Calculated properties

| crystal | system | functional | ²⁷Al quadrupolar coupling constant [MHz] | spin density integrated over the atom's Voronoi cell [electrons] |
|---|---|---|---|---|
| corundum (Al2O3) | complex formed by O-site C and Al-site Si, charge 0, spin 1/2, about C1 symmetry, nucleus: Al with 5 O at 1.86 to 2.04 Å and 1 C at 2.00 Å, 2.0 Å from the atom with the most spin | r²SCAN on HSE06 geometries | -10.8 | 0.021 |